Crystal  Symmetry  Functional  Result
Pt2RhSb  Cmmm, No. 65  r2SCAN meta-GGA  Pt 5d orbital occupancy per atom 9.0; mean energy of the filled platinum 5d states measured from the Fermi level -3.64 eV; Rh 4d orbital occupancy per atom 8.4; mean energy of the filled rhodium 4d states measured from the Fermi level -2.43 eV; Sb 5s orbital occupancy per atom 1.6; mean energy of the filled antimony 5s states measured from the Fermi level -10.32 eV
Sr5Ag4In  P4/mmm, No. 123  r2SCAN meta-GGA  Ag 4d orbital occupancy per atom 9.9; mean energy of the filled silver 4d states measured from the Fermi level -4.87 eV; In 5s orbital occupancy per atom 1.7; mean energy of the filled indium 5s states measured from the Fermi level -5.10 eV; In 5p orbital occupancy per atom 2.9; mean energy of the filled indium 5p states measured from the Fermi level -1.09 eV
double perovskite Cs2NaFeCl6  Fm-3m  r²SCAN+U+rVV10  Cs 5p orbital occupancy per atom 6.0; VBM-referenced center of mass of the occupied Cs 5p partial DOS -5.78 eV; Fe 3d orbital occupancy per atom 5.7; VBM-referenced center of mass of the occupied Fe 3d partial DOS -5.80 eV; Cl 3p orbital occupancy per atom 5.7; VBM-referenced center of mass of the occupied Cl 3p partial DOS -1.27 eV
TaGe2  P4/nmm, No. 129  r2SCAN meta-GGA  Ta 5d orbital occupancy per atom 4.1; mean energy of the filled tantalum 5d states measured from the Fermi level -2.23 eV; Ge 4s orbital occupancy per atom 1.3; mean energy of the filled germanium 4s states measured from the Fermi level -8.54 eV; Ge 4p orbital occupancy per atom 2.8; mean energy of the filled germanium 4p states measured from the Fermi level -3.36 eV
ZnSb  P21/c  r²SCAN+rVV10  Zn 3d orbital occupancy per atom 10; VBM-referenced center of mass of the occupied Zn 3d partial DOS -7.48 eV; Sb 5s orbital occupancy per atom 1.8; VBM-referenced center of mass of the occupied Sb 5s partial DOS -9.47 eV; Sb 5p orbital occupancy per atom 4.0; VBM-referenced center of mass of the occupied Sb 5p partial DOS -2.84 eV
Hf2Ru5ZnB2  P4/mbm, No. 127  r2SCAN meta-GGA  Hf 5d orbital occupancy per atom 2.8; mean energy of the filled hafnium 5d states measured from the Fermi level -2.78 eV; Ru 4d orbital occupancy per atom 7.4; mean energy of the filled ruthenium 4d states measured from the Fermi level -2.52 eV; Zn 3d orbital occupancy per atom 9.9; mean energy of the filled zinc 3d states measured from the Fermi level -6.93 eV
Hf2TiCu2Zn5  P4/mbm, No. 127  r2SCAN meta-GGA  Hf 5d orbital occupancy per atom 3.7; mean energy of the filled hafnium 5d states measured from the Fermi level -2.29 eV; Ti 3d orbital occupancy per atom 3.2; mean energy of the filled titanium 3d states measured from the Fermi level -1.48 eV; Cu 3d orbital occupancy per atom 9.7; mean energy of the filled copper 3d states measured from the Fermi level -3.97 eV
LaRh3Si2  Imma, No. 74  r2SCAN meta-GGA  La 5d orbital occupancy per atom 2.1; mean energy of the filled lanthanum 5d states measured from the Fermi level -3.03 eV; La 4f orbital occupancy per atom 0.2; mean energy of the filled lanthanum 4f states measured from the Fermi level -2.27 eV; Rh 4d orbital occupancy per atom 8.4; mean energy of the filled rhodium 4d states measured from the Fermi level -3.04 eV
ScHf2Pt9  P4/mmm  r2SCAN meta-GGA  Sc 3d orbital occupancy per atom 1.8; mean energy of the filled scandium 3d states measured from the Fermi level -3.23 eV; Hf 5d orbital occupancy per atom 2.9; mean energy of the filled hafnium 5d states measured from the Fermi level -3.95 eV; Pt 5d orbital occupancy per atom 9.0; mean energy of the filled platinum 5d states measured from the Fermi level -3.61 eV
NaTlInCl6  P-31c, No. 163  r²SCAN+rVV10  Tl 6s orbital occupancy per atom 1.5; VBM-referenced center of mass of the occupied Tl 6s partial DOS -4.40 eV; Tl 6p orbital occupancy per atom 1.0; In 5s orbital occupancy per atom 0.8; VBM-referenced center of mass of the occupied In 5s partial DOS -7.34 eV; In 5p orbital occupancy per atom 1.4
RbIn2PuBr6  R3, No. 146  r²SCAN+U  Rb 4p orbital occupancy per atom 6.0; VBM-referenced center of mass of the occupied Rb 4p partial DOS -10.39 eV; In 5s orbital occupancy per atom 1.9; VBM-referenced center of mass of the occupied In 5s partial DOS -2.37 eV; In 5p orbital occupancy per atom 0.8; Pu 6d orbital occupancy per atom 1.8
Tutton salt Tl2Zn(SeO4)2·6H2O  -  r2SCAN meta-GGA  H 1s orbital occupancy per atom 0.4; VBM-referenced center of mass of the occupied H 1s partial DOS -6.96 eV; Se 4p orbital occupancy per atom 1.4; VBM-referenced center of mass of the occupied Se 4p partial DOS -5.30 eV; O 2p orbital occupancy per atom 5.0; VBM-referenced center of mass of the occupied O 2p partial DOS -2.99 eV
I-Cu2WSe4  -  r²SCAN+rVV10  Cu 3d orbital occupancy per atom 9.6; VBM-referenced center of mass of the occupied Cu 3d partial DOS -2.57 eV; W 5d orbital occupancy per atom 4.9; VBM-referenced center of mass of the occupied W 5d partial DOS -3.49 eV; Se 4p orbital occupancy per atom 4.5; VBM-referenced center of mass of the occupied Se 4p partial DOS -3.12 eV
Nb6FeGa2  P-62m, No. 189  r2SCAN meta-GGA  Nb 4d orbital occupancy per atom 4.2; mean energy of the filled niobium 4d states measured from the Fermi level -1.95 eV; Fe 3d orbital occupancy per atom 6.8; mean energy of the filled iron 3d states measured from the Fermi level -2.25 eV; Ga 4s orbital occupancy per atom 1.0; mean energy of the filled gallium 4s states measured from the Fermi level -6.90 eV
armstrongite (CaZrSi6O15·2H2O)  -  r2SCAN meta-GGA  O 2p orbital occupancy per atom 5.2; VBM-referenced center of mass of the occupied O 2p partial DOS -2.83 eV
VFeCo4Ga2  R-3m, No. 166  r2SCAN meta-GGA  Ga 4s orbital occupancy per atom 1.2; mean energy of the filled gallium 4s states measured from the Fermi level -8.05 eV; Ga 4p orbital occupancy per atom 2.8; mean energy of the filled gallium 4p states measured from the Fermi level -4.10 eV